Calculations on sodium hexafluorobismuthate (Fm$\bar{3}$m, No. 225) with r²SCAN yield an energy of formation of -2.3 eV/atom.
Calculations on TlAg2AsS4 (I-42m) with r²SCAN+rVV10 yield a net moment of 0.0 μB/atom.
Calculations on ScCo$_2$C$_2$ (P$\bar{3}$m1, No. 164) with r²SCAN yield an energy of formation of -0.2 eV/atom.
Calculations on Cr$_3$WO$_8$ (Cmmm, No. 65) with r²SCAN+U (remark: the magnetic order is undecided) yield a largest atomic moment of 2.28 μB, a magnetisation of 0.76 T, a size of the spin polarisation at Fermi level of 100 % and a lead of parallel spins over the best other order of 2 meV per magnetic atom.
With r²SCAN, we obtain for U$_2$Pt$_2$Sn (P4$_2$/mnm, No. 136) a density of 14.51 g/cm³, an energy above competing phases of -31 meV/atom, a cohesive energy of 5.94 eV/atom and a states at Fermi level of 0.77 per eV per atom.
Calculations on Ti5P3 (P63/mcm) with r²SCAN (remark: the magnetic order is undecided) yield a net moment of 0.1 μB/atom.
With r²SCAN, we obtain for KBiP2O7 (P2_1/c) a net moment of 0.0 μB/atom.
With DD-RSH-CAM with spin-orbit coupling, we obtain for cubic cesium potassium antimonide a calculated excess of the least direct gap over the band gap by DD-RSH-CAM of 0.00 eV.
With r²SCAN, we obtain for NbSn$_2$ (Fddd, No. 70) a net moment of 0.0 μB/atom.
With r²SCAN+rVV10, we obtain for BiSn2S2Br3 (Cmcm) an energy of formation of -0.6 eV/atom.
Calculations on Sc$_2$Zr$_2$CuP$_4$ (P$\bar{6}$m2, No. 187) with r²SCAN yield an energy of formation of -1.4 eV/atom.
Calculations on BaB2O4 (P212121) with DD-r²SCANH with spin-orbit coupling yield an excess of the least direct gap over the band gap by DD-r2SCANH of 0.02 eV.